Relaxed structures from a DFT study of a Si dangling bond (backed by two O and one Si) near the interface of SiO2 on Si(111)

They can include metastable forms and reference structures, such as a clean host or a free molecule. Learned potentials proposed many of the starting structures, and made any amorphous part.

A reaction's end (H6O85Si182), relaxed in r2SCAN:
273
Lattice="11.5491 0 0 0 13.3358 0 -0.2515 0.7446 30.4363" pbc="T T T"
Si 7.593 0.198 0.637
Si 9.534 3.624 0.564
Si 11.425 0.283 0.676
Si 1.946 3.453 0.726
Si 0.024 6.9 0.729
Si 3.745 6.93 0.728
Si 1.842 10.276 0.704
Si 5.597 10.337 0.683
Si 9.579 10.261 0.658
Si 3.769 0.392 0.766
Si 5.663 3.6 0.803
Si 7.607 6.851 0.836
Si 7.581 9.168 1.333
Si 7.633 2.461 1.382
Si 11.451 2.507 1.431
Si 1.837 12.523 1.416
Si 1.888 5.717 1.48
Si 9.601 5.809 1.479
Si 11.482 9.139 1.477
Si 3.741 9.153 1.505
Si 5.658 12.525 1.501
Si 9.528 12.474 1.461
Si 5.649 5.816 1.571
Si 3.809 2.502 1.739
Si 7.607 9.162 3.738
Si 7.634 2.474 3.774
Si 11.462 2.497 3.809
Si 1.864 5.777 3.843
Si 9.576 5.808 3.833
Si 11.467 9.146 3.828
Si 1.835 12.504 3.793
Si 9.535 12.485 3.816
Si 5.675 5.824 3.902
Si 3.762 9.156 3.851
Si 5.677 12.504 3.853
Si 3.782 2.492 4.03
Si 1.815 1.367 4.649
Si 9.543 1.373 4.6
Si 7.63 4.7 4.59
Si 11.479 4.699 4.641
Si 1.839 8.02 4.603
Si 9.523 8.048 4.586
Si 5.7 8.063 4.618
Si 3.744 11.388 4.619
Si 7.608 11.368 4.591
Si 11.464 11.379 4.595
Si 5.731 1.371 4.668
Si 3.769 4.723 4.721
Si 1.824 1.366 7.008
Si 5.719 1.369 7.012
Si 9.544 1.375 6.964
Si 3.772 4.72 7.048
Si 7.631 4.712 6.952
Si 11.477 4.708 6.99
Si 1.845 8.035 6.959
Si 9.534 8.049 6.959
Si 5.702 8.061 6.976
Si 3.753 11.387 6.979
Si 7.618 11.37 6.955
Si 11.461 11.38 6.955
Si 9.543 3.598 7.747
Si 1.824 10.259 7.744
Si 7.633 0.247 7.769
Si 3.769 0.271 7.782
Si 11.447 0.252 7.782
Si 1.839 3.594 7.787
Si 5.716 3.602 7.764
Si 7.614 6.934 7.761
Si 11.467 6.94 7.752
Si 3.772 6.951 7.773
Si 5.684 10.283 7.756
Si 9.541 10.269 7.757
Si 7.629 0.249 10.123
Si 11.447 0.253 10.142
Si 1.847 3.599 10.134
Si 5.727 3.604 10.108
Si 9.547 3.606 10.096
Si -0.068 6.943 10.114
Si 3.776 6.944 10.121
Si 7.615 6.943 10.128
Si 1.818 10.257 10.1
Si 5.687 10.286 10.111
Si 9.543 10.277 10.125
Si 3.773 0.274 10.151
Si 3.796 2.522 10.896
Si 7.642 2.473 10.888
Si 11.454 2.489 10.888
Si 1.856 5.824 10.91
Si 5.686 5.816 10.911
Si 9.555 5.834 10.874
Si 3.752 9.172 10.874
Si 7.61 9.18 10.895
Si 11.449 9.152 10.939
Si 1.833 12.47 10.89
Si 5.701 12.494 10.936
Si 9.524 12.485 10.967
Si -0.085 2.492 13.232
Si 3.817 2.547 13.246
Si 7.663 2.47 13.236
Si 9.574 5.841 13.218
Si 3.744 9.172 13.218
Si 1.83 12.459 13.239
Si 1.876 5.805 13.274
Si 5.684 5.806 13.273
Si 7.612 9.19 13.251
Si 11.419 9.151 13.317
Si 5.706 12.496 13.306
Si 9.503 12.496 13.346
Si 1.883 1.385 13.862
Si 7.663 4.705 13.935
Si 5.675 8.058 13.939
Si 5.72 1.413 14.034
Si -0.065 4.711 14.019
Si 1.832 8.031 14.022
Si 3.764 11.374 14.044
Si 9.57 1.398 14.127
Si 9.472 8.027 14.09
Si -0.117 11.384 14.082
Si 3.773 4.732 14.198
Si 7.588 11.364 14.196
Si 1.93 1.38 16.148
Si 7.708 4.683 16.249
Si 5.661 8.068 16.253
Si 2.088 8.163 16.343
Si 5.741 1.44 16.38
Si -0.005 4.727 16.359
Si 3.788 11.407 16.399
Si 11.393 11.371 16.443
Si 9.614 1.431 16.522
Si 9.404 7.972 16.456
Si 3.779 4.731 16.649
Si 7.571 11.347 16.624
Si 7.411 6.817 17.128
Si 1.823 10.357 17.128
Si 0.074 13.637 17.085
Si 3.818 13.643 17.052
Si 1.811 3.482 17.198
Si 5.826 3.665 17.169
H 0.766 7.898 17.227
Si 7.627 13.661 17.199
Si 9.626 3.705 17.267
Si 5.582 10.173 17.298
Si 9.506 10.158 17.309
Si 11.194 6.789 17.385
Si 3.878 7.025 17.352
H 3.771 13.665 18.531
O 0.531 0.456 18.672
O 6.899 6.514 18.688
O 1.673 10.264 18.748
O 7.465 0.547 18.827
O 1.512 2.992 18.757
O 6.192 3.902 18.77
O 9.75 3.943 18.9
O 4.183 7.442 18.931
O 5.284 9.852 18.909
O 9.573 9.906 18.948
Si 1.191 1.631 19.578
Si 6.588 5.219 19.646
Si 0.438 6.608 19.711
Si 4.582 8.725 19.878
O 0.653 8.232 20.142
O 8.023 11.659 20.054
Si 1.647 9.507 20.179
Si 8.056 13.264 20.185
O 2.541 1.084 20.276
Si 9.559 4.809 20.282
O 10.43 6.176 20.274
Si 8.94 10.363 20.365
O 9.554 13.792 20.425
O 7.961 5.005 20.453
O 3.191 9.189 20.546
O 5.325 5.404 20.655
O 0.138 1.906 20.764
O 8.021 9.24 21.065
O 5.578 8.473 21.15
O 1.164 10.603 21.258
O 10.091 10.725 21.412
O 7.192 13.726 21.432
Si 10.685 0.865 21.496
O 4.775 1.376 21.539
O 9.98 3.982 21.584
Si 3.178 1.454 21.706
O -0.069 12.871 21.928
Si -0.077 11.261 22.025
O 2.731 2.949 22.149
Si 6.749 9.157 22.063
Si 5.2 5.524 22.264
Si 6.027 0.856 22.403
O 1.387 6.775 22.602
O 6.323 10.626 22.602
O 6.648 6.102 22.669
O 10.119 1.688 22.779
O 3.948 6.449 22.752
Si 10.437 3.283 22.942
O 2.662 13.763 22.856
O 5.132 4.103 23.037
H 0.573 7.126 22.969
O 0.438 3.512 23.228
O 5.554 12.976 23.327
O 6.612 2 23.367
Si 1.997 3.392 23.531
O 7.14 8.406 23.465
Si 2.57 6.326 23.618
O -0.005 10.824 23.566
Si 6.038 11.557 23.889
Si 7.045 6.884 24.008
Si 5.99 3.271 24.12
O 2.504 4.793 24.097
O 9.714 3.94 24.217
Si 2.263 0.691 24.412
O 8.442 6.302 24.62
O 2.312 2.283 24.665
O 0.745 13.571 24.666
O 7.214 4.055 24.792
O 4.822 11.028 24.806
O 2.298 10.861 24.946
O 7.337 11.742 24.852
H 9.852 13.043 24.87
O 5.809 6.612 25.046
O 2.39 7.146 25.014
Si 0.716 10.567 24.975
Si 8.638 4.741 25.082
O 5.007 2.849 25.333
O 0.577 9.006 25.309
O 3.301 13.234 25.366
Si 3.545 11.646 25.583
Si 11.101 13.041 25.627
Si 1.482 7.928 26.097
O 0.018 11.538 26.066
Si 7.546 11.973 26.444
O 9.043 4.662 26.646
Si 5.739 6.258 26.63
O 7.533 13.542 26.826
Si 5.075 3.242 26.901
O 8.947 11.288 26.888
O 10.932 13.974 26.926
O 5.792 4.694 27.019
O 0.362 7.114 26.968
O 7.052 7.013 27.152
O 2.483 8.596 27.185
O 3.761 11.425 27.175
O 4.373 6.797 27.27
O 6.371 11.258 27.263
O 3.617 3.31 27.57
O 5.901 2.11 27.692
O 8.469 2.411 27.844
O 10.916 3.158 27.793
O 10.64 9.364 27.792
O 1.548 1.766 27.912
Si 9.402 3.713 27.906
Si 7.289 1.341 27.951
Si -0.053 1.661 28.025
Si 3.77 8.081 28.021
O 4.909 9.22 28.044
Si 5.023 10.829 28.001
O 9.48 7.042 28.095
Si 10.919 7.776 28.074
Si 9.318 10.264 28.081
O 8.077 9.228 28.248
Si 7.979 7.616 28.291
Si 2.676 2.629 28.679
O 9.219 4.446 29.342
O 9.474 11.106 29.449
O 7.278 14.044 29.437
O 11.062 1.079 29.47
O 0.024 7.608 29.535
O 3.372 7.675 29.522
O 5.066 11.366 29.515
O 3.508 1.576 29.602
O 1.976 3.81 29.567
H 1.605 10.973 29.648
O 7.276 7.209 29.671
H 5.246 4.364 29.757

A reaction's end (H6O85Si182), relaxed in r2SCAN:
273
Lattice="11.5491 0 0 0 13.3358 0 -0.2515 0.7446 30.4363" pbc="T T T"
Si 7.605 0.199 0.634
Si 9.539 3.622 0.552
Si 11.432 0.283 0.681
Si 1.953 3.45 0.721
Si 0.028 6.897 0.725
Si 3.746 6.931 0.73
Si 1.849 10.274 0.705
Si 5.604 10.332 0.685
Si 9.585 10.259 0.661
Si 3.776 0.389 0.762
Si 5.669 3.599 0.8
Si 7.613 6.85 0.837
Si 7.588 9.165 1.336
Si 7.641 2.461 1.378
Si 11.456 2.507 1.428
Si 1.844 12.521 1.416
Si 1.891 5.714 1.479
Si 9.606 5.805 1.476
Si 11.489 9.135 1.477
Si 3.747 9.152 1.51
Si 5.667 12.524 1.494
Si 9.536 12.472 1.464
Si 5.654 5.815 1.567
Si 3.815 2.499 1.736
Si 7.613 9.16 3.74
Si 7.64 2.473 3.771
Si 11.467 2.496 3.807
Si 1.868 5.774 3.842
Si 9.582 5.804 3.832
Si 11.473 9.143 3.829
Si 1.841 12.502 3.793
Si 5.685 12.502 3.848
Si 9.542 12.482 3.818
Si 5.679 5.822 3.9
Si 3.768 9.155 3.855
Si 3.787 2.489 4.027
Si 1.819 1.365 4.647
Si 9.549 1.371 4.599
Si 7.635 4.698 4.59
Si 11.483 4.696 4.642
Si 1.845 8.017 4.604
Si 9.53 8.044 4.586
Si 5.706 8.06 4.619
Si 3.752 11.388 4.618
Si 7.614 11.366 4.59
Si 11.471 11.376 4.596
Si 5.737 1.37 4.665
Si 3.773 4.72 4.719
Si 1.829 1.364 7.007
Si 5.723 1.367 7.01
Si 9.548 1.373 6.964
Si 3.777 4.716 7.047
Si 7.635 4.709 6.952
Si 11.481 4.705 6.991
Si 1.85 8.031 6.959
Si 9.54 8.045 6.96
Si 5.708 8.058 6.976
Si 3.761 11.386 6.978
Si 7.624 11.367 6.953
Si 11.468 11.377 6.956
Si 9.547 3.595 7.749
Si 1.832 10.255 7.742
Si 7.638 0.244 7.768
Si 3.773 0.269 7.781
Si 11.451 0.25 7.782
Si 1.843 3.591 7.788
Si 5.721 3.598 7.764
Si 3.778 6.947 7.771
Si 7.619 6.931 7.762
Si 11.472 6.936 7.753
Si 5.692 10.281 7.755
Si 9.546 10.266 7.757
Si 11.45 0.249 10.143
Si 3.775 0.271 10.15
Si 1.851 3.597 10.136
Si 5.73 3.6 10.11
Si 9.549 3.603 10.1
Si -0.061 6.941 10.115
Si 3.783 6.94 10.119
Si 7.62 6.94 10.13
Si 1.828 10.251 10.097
Si 5.695 10.282 10.109
Si 9.549 10.272 10.125
Si 7.631 13.581 10.122
Si 3.798 2.518 10.897
Si 7.645 2.467 10.891
Si 11.457 2.486 10.892
Si 1.864 5.822 10.91
Si 5.691 5.811 10.914
Si 9.561 5.832 10.875
Si -0.091 9.151 10.937
Si 3.764 9.166 10.873
Si 7.616 9.176 10.898
Si 1.836 12.464 10.887
Si 5.702 12.49 10.935
Si 9.526 12.481 10.965
Si -0.085 2.488 13.24
Si 3.817 2.546 13.247
Si 7.66 2.462 13.241
Si 9.566 5.848 13.22
Si 3.76 9.166 13.213
Si 1.829 12.449 13.235
Si 1.901 5.829 13.275
Si 5.689 5.805 13.276
Si -0.102 9.141 13.312
Si 7.62 9.183 13.255
Si 5.702 12.492 13.305
Si 9.506 12.489 13.343
Si 1.885 1.375 13.859
Si 7.663 4.697 13.938
Si 5.715 1.406 14.037
Si -0.052 4.735 13.987
Si 1.864 8.046 14.045
Si 5.686 8.054 13.954
Si 3.764 11.364 14.039
Si 9.567 1.389 14.134
Si 9.491 8.034 14.088
Si -0.117 11.374 14.081
Si 3.778 4.728 14.205
Si 7.586 11.362 14.19
Si 1.936 1.32 16.143
Si -0.017 4.458 16.303
Si 7.699 4.672 16.25
Si 5.666 8.035 16.272
Si 5.714 1.425 16.384
Si 1.894 8.043 16.387
Si 3.745 11.339 16.391
Si 11.38 11.355 16.444
Si 9.589 1.372 16.534
Si 9.431 7.984 16.453
Si 7.536 11.337 16.613
Si 3.784 4.747 16.66
Si 7.444 6.809 17.149
Si 1.773 10.271 17.127
Si 0.068 13.609 17.093
Si 3.81 13.576 17.052
Si 1.875 3.412 17.2
Si 5.818 3.654 17.182
H 11.399 5.736 17.242
Si 7.586 13.634 17.2
Si 9.573 3.632 17.273
Si 5.564 10.149 17.288
Si 9.474 10.174 17.297
Si 3.831 7.057 17.353
Si -0.077 7.328 17.388
H 3.752 13.621 18.532
O 6.929 6.502 18.707
O 0.535 13.77 18.676
O 7.413 0.527 18.826
O 1.563 2.954 18.762
O 6.211 3.892 18.777
O 1.657 10.251 18.754
O 9.768 3.951 18.88
O 4.146 7.474 18.938
O 5.282 9.865 18.908
O 9.545 9.894 18.933
Si 1.201 1.603 19.585
Si 6.615 5.205 19.66
Si 0.435 6.752 19.723
Si 4.57 8.75 19.884
O 10.371 6.296 20.096
O 8.029 11.657 20.054
Si 9.596 4.879 20.228
Si 1.656 9.59 20.229
Si 8.039 13.261 20.175
O 2.533 1.041 20.302
O 0.641 8.332 20.316
Si 8.947 10.362 20.362
O 9.535 13.818 20.374
O 7.992 4.973 20.465
O 3.202 9.253 20.575
O 0.13 1.914 20.744
O 5.348 5.397 20.661
O 5.58 8.488 21.144
O 8.035 9.251 21.093
O 1.206 10.761 21.247
O 10.127 10.733 21.374
O 7.196 13.709 21.442
Si 10.631 0.918 21.473
O 4.778 1.361 21.545
O 10.165 4.154 21.537
Si 3.181 1.429 21.722
Si -0.08 11.321 22.025
O -0.161 12.932 21.993
Si 6.742 9.177 22.064
O 2.734 2.927 22.155
Si 5.205 5.528 22.269
Si 6.037 0.859 22.411
O 1.356 6.736 22.624
O 6.318 10.652 22.589
O 10.017 1.804 22.687
O 6.646 6.123 22.679
O 3.942 6.444 22.744
Si 10.456 3.366 22.896
O 2.672 13.742 22.878
O 5.14 4.111 23.047
H 0.639 7.278 22.96
O 0.45 3.424 23.285
O 6.631 2.017 23.351
O 5.566 12.996 23.361
Si 2.017 3.37 23.547
O 7.102 8.434 23.48
Si 2.566 6.317 23.617
O 0.004 10.826 23.55
Si 6.042 11.563 23.893
Si 7.02 6.913 24.022
Si 6.011 3.279 24.12
O 9.72 4.057 24.143
O 2.507 4.783 24.093
Si 2.286 0.686 24.435
O 8.417 6.353 24.648
O 2.371 2.275 24.684
O 0.761 13.59 24.691
O 7.234 4.07 24.787
O 4.829 11.021 24.806
O 2.302 10.861 24.941
O 7.346 11.731 24.854
H 9.866 13.062 24.862
O 2.399 7.145 25.011
Si 0.72 10.568 24.962
Si 8.646 4.786 25.067
O 5.784 6.622 25.054
O 5.041 2.839 25.335
O 0.584 9.004 25.292
O 3.316 13.222 25.39
Si 3.552 11.632 25.589
Si 11.108 13.045 25.63
Si 1.486 7.928 26.09
O 0.016 11.534 26.052
Si 7.55 11.97 26.445
O 9.075 4.667 26.623
Si 5.729 6.256 26.637
O 7.532 13.54 26.823
Si 5.085 3.236 26.902
O 8.953 11.292 26.892
O 10.93 13.96 26.94
O 5.797 4.69 27.019
O 0.365 7.117 26.961
O 7.041 7.013 27.158
O 2.487 8.596 27.178
O 3.763 11.4 27.179
O 4.363 6.78 27.289
O 6.375 11.253 27.263
O 3.622 3.301 27.56
O 5.904 2.107 27.707
O 8.469 2.421 27.812
O 10.924 3.152 27.787
O 10.644 9.364 27.788
Si 7.298 1.343 27.946
O 1.552 1.759 27.911
Si 9.411 3.716 27.888
Si -0.049 1.656 28.028
Si 3.768 8.077 28.024
O 4.918 9.205 28.043
Si 5.031 10.814 28.002
O 9.479 7.042 28.083
Si 10.92 7.776 28.067
Si 9.322 10.264 28.082
O 8.08 9.229 28.245
Si 7.98 7.616 28.288
Si 2.682 2.624 28.674
O 9.224 4.442 29.329
O 7.308 14.05 29.433
O 11.065 1.083 29.475
O 0.022 7.603 29.53
O 3.36 7.687 29.526
O 9.481 11.102 29.452
O 5.074 11.351 29.516
O 3.513 1.572 29.598
O 1.983 3.806 29.562
H 1.613 10.97 29.649
O 7.286 7.209 29.673
H 5.251 4.363 29.755

A reaction's end (H6O85Si182), relaxed in HSE06:
273
Lattice="11.5491 0 0 0 13.3358 0 -0.2515 0.7446 30.4363" pbc="T T T"
Si 9.541 3.619 0.569
Si 7.593 0.207 0.656
Si 11.435 0.283 0.696
Si 1.952 3.456 0.75
Si 0.025 6.904 0.739
Si 3.751 6.931 0.735
Si 1.843 10.281 0.731
Si 5.595 10.338 0.693
Si 9.58 10.26 0.675
Si 3.772 0.397 0.792
Si 5.67 3.602 0.833
Si 7.614 6.856 0.856
Si 7.641 2.466 1.405
Si 11.456 2.507 1.448
Si 7.581 9.172 1.353
Si 1.842 12.525 1.443
Si 1.891 5.722 1.488
Si 9.606 5.806 1.488
Si 11.484 9.14 1.495
Si 3.743 9.153 1.519
Si 5.66 12.525 1.513
Si 9.531 12.476 1.469
Si 5.655 5.821 1.585
Si 3.815 2.506 1.762
Si 7.639 2.477 3.791
Si 11.464 2.498 3.822
Si 1.866 5.781 3.85
Si 9.58 5.807 3.841
Si 11.468 9.147 3.843
Si 7.608 9.165 3.752
Si 1.838 12.505 3.813
Si 9.537 12.486 3.824
Si 5.677 5.828 3.914
Si 3.765 9.157 3.863
Si 5.679 12.503 3.863
Si 3.784 2.494 4.05
Si 9.547 1.373 4.611
Si 7.633 4.703 4.599
Si 11.483 4.7 4.649
Si 1.841 8.021 4.612
Si 9.525 8.047 4.593
Si 5.702 8.065 4.63
Si 3.748 11.388 4.63
Si 7.611 11.37 4.6
Si 11.465 11.38 4.604
Si 1.816 1.369 4.663
Si 5.735 1.372 4.676
Si 3.77 4.727 4.729
Si 1.824 1.367 7.016
Si 5.72 1.369 7.018
Si 9.545 1.375 6.971
Si 7.632 4.714 6.957
Si 11.479 4.71 6.995
Si 1.845 8.036 6.964
Si 9.535 8.048 6.964
Si 5.703 8.063 6.984
Si 3.755 11.388 6.987
Si 7.619 11.371 6.961
Si 11.461 11.381 6.961
Si 3.773 4.722 7.053
Si 9.544 3.6 7.749
Si 1.824 10.259 7.746
Si 7.635 0.247 7.772
Si 3.77 0.272 7.785
Si 11.448 0.252 7.786
Si 1.841 3.595 7.789
Si 5.717 3.603 7.763
Si 7.615 6.934 7.765
Si 11.467 6.941 7.755
Si 3.773 6.953 7.776
Si 5.687 10.284 7.761
Si 9.542 10.269 7.759
Si 7.628 0.25 10.122
Si 11.446 0.253 10.142
Si 1.847 3.599 10.133
Si 5.726 3.604 10.105
Si 9.546 3.608 10.095
Si -0.07 6.943 10.113
Si 3.775 6.945 10.12
Si 7.614 6.942 10.128
Si 1.816 10.257 10.098
Si 5.687 10.287 10.113
Si 9.542 10.277 10.123
Si 3.772 0.275 10.15
Si 3.796 2.523 10.892
Si 7.641 2.473 10.883
Si 11.453 2.489 10.882
Si 1.856 5.824 10.905
Si 5.685 5.815 10.907
Si 9.554 5.835 10.873
Si 3.751 9.172 10.87
Si 7.61 9.178 10.891
Si 11.447 9.152 10.936
Si 1.832 12.47 10.886
Si 5.7 12.496 10.932
Si 9.523 12.485 10.962
Si -0.088 2.492 13.221
Si 3.817 2.549 13.239
Si 7.66 2.47 13.228
Si 9.571 5.842 13.214
Si 3.74 9.171 13.21
Si 7.609 9.188 13.243
Si 1.828 12.459 13.233
Si 1.873 5.803 13.265
Si 5.681 5.804 13.265
Si 11.414 9.152 13.311
Si 5.702 12.499 13.298
Si 9.5 12.496 13.335
Si 1.881 1.386 13.846
Si 7.659 4.704 13.926
Si 5.672 8.056 13.926
Si 5.718 1.414 14.028
Si -0.068 4.709 14.007
Si 1.827 8.029 14.005
Si 3.762 11.373 14.033
Si 9.569 1.398 14.113
Si 9.468 8.028 14.086
Si 11.429 11.385 14.072
Si 3.769 4.734 14.189
Si 7.583 11.364 14.178
Si 1.929 1.382 16.13
Si 7.702 4.682 16.237
Si 5.655 8.067 16.237
Si -0.007 4.729 16.344
Si 2.078 8.161 16.326
Si 5.74 1.442 16.373
Si 3.782 11.409 16.384
Si 11.385 11.373 16.43
Si 9.612 1.432 16.503
Si 9.398 7.973 16.452
Si 3.774 4.733 16.636
Si 7.562 11.347 16.596
Si 3.814 13.644 17.033
Si 7.404 6.815 17.115
Si 1.818 10.357 17.108
Si 0.074 13.64 17.064
Si 1.808 3.481 17.183
Si 5.82 3.669 17.161
Si 9.623 3.706 17.247
H 0.758 7.899 17.198
Si 7.628 13.656 17.179
Si 3.875 7.028 17.339
Si 5.575 10.172 17.277
Si 9.493 10.166 17.296
Si 11.188 6.786 17.381
H 3.76 13.666 18.511
O 0.536 0.459 18.645
O 1.516 2.986 18.739
O 6.888 6.51 18.67
O 1.672 10.252 18.723
O 7.477 0.525 18.805
O 6.176 3.911 18.76
O 9.743 3.946 18.876
O 4.179 7.453 18.912
O 5.286 9.853 18.886
O 9.54 9.941 18.934
Si 1.196 1.625 19.558
Si 6.586 5.221 19.637
Si 0.465 6.591 19.709
Si 4.584 8.733 19.86
O 0.665 8.224 20.123
O 8.006 11.67 20.101
Si 1.648 9.502 20.156
Si 8.054 13.275 20.18
O 2.546 1.083 20.26
Si 9.562 4.807 20.261
O 10.448 6.159 20.259
O 7.966 5.014 20.427
Si 8.929 10.371 20.367
O 9.556 13.786 20.408
O 3.195 9.201 20.522
O 0.143 1.886 20.746
O 5.335 5.4 20.662
O 5.578 8.483 21.133
O 8.019 9.239 21.058
O 1.161 10.603 21.225
O 10.095 10.704 21.405
O 7.194 13.794 21.405
Si 10.686 0.854 21.478
O 4.765 1.373 21.543
O 9.964 3.966 21.559
Si 3.169 1.45 21.696
O -0.083 12.856 21.917
Si -0.074 11.248 22.008
O 2.718 2.942 22.134
Si 6.752 9.143 22.058
Si 5.205 5.509 22.271
Si 6.024 0.859 22.396
O 1.407 6.798 22.597
O 6.329 10.595 22.628
O 6.653 6.076 22.68
O 10.121 1.679 22.756
O 3.96 6.436 22.769
O 2.648 13.762 22.843
Si 10.425 3.275 22.918
O 5.134 4.09 23.042
H 0.604 7.171 22.961
O 0.424 3.511 23.201
O 5.576 12.95 23.287
O 6.583 1.98 23.396
O 7.159 8.377 23.445
Si 1.979 3.388 23.509
O 0.02 10.803 23.544
Si 2.571 6.323 23.617
Si 6.043 11.548 23.894
Si 7.059 6.867 24.008
Si 5.981 3.265 24.136
O 2.481 4.788 24.074
O 9.703 3.923 24.194
Si 2.255 0.69 24.398
O 2.292 2.281 24.643
O 8.45 6.28 24.624
O 0.746 13.558 24.667
O 7.214 4.04 24.801
O 4.819 11.042 24.809
O 7.329 11.747 24.869
H 9.849 13.076 24.899
O 2.378 7.123 25.022
Si 0.721 10.559 24.963
O 2.299 10.866 24.96
Si 8.643 4.719 25.08
O 5.831 6.621 25.057
O 0.589 8.999 25.301
O 3.3 13.242 25.348
O 4.996 2.87 25.353
Si 3.543 11.659 25.584
Si 11.108 13.037 25.636
O 0.001 11.521 26.042
Si 1.476 7.917 26.1
Si 7.535 11.971 26.461
O 9.063 4.633 26.639
Si 5.747 6.269 26.638
Si 5.079 3.258 26.919
O 8.935 11.293 26.91
O 7.516 13.535 26.853
O 5.793 4.708 27.03
O 0.349 7.119 26.973
O 10.98 13.947 26.953
O 7.052 7.018 27.175
O 2.472 8.575 27.194
O 3.761 11.453 27.178
O 4.38 6.809 27.269
O 6.362 11.251 27.273
O 3.633 3.324 27.606
O 5.913 2.127 27.698
O 8.481 2.396 27.843
O 10.926 3.137 27.797
O 10.631 9.365 27.798
O 1.569 1.778 27.934
Si 9.415 3.694 27.908
Si 7.289 1.345 27.965
Si -0.028 1.651 28.043
Si 3.765 8.08 28.027
O 4.881 9.235 28.042
Si 5.011 10.839 28.008
O 9.478 7.044 28.107
Si 10.913 7.782 28.083
Si 9.313 10.265 28.095
Si 7.982 7.62 28.307
O 8.076 9.229 28.26
Si 2.688 2.64 28.708
O 9.233 4.42 29.348
O 7.274 0.736 29.458
O 11.093 1.079 29.491
O 0.012 7.62 29.545
O 3.387 7.674 29.531
O 9.475 11.092 29.469
O 5.064 11.359 29.526
O 3.509 1.584 29.633
O 1.985 3.817 29.594
O 7.289 7.221 29.693
H 1.603 10.988 29.676
H 5.259 4.363 29.79
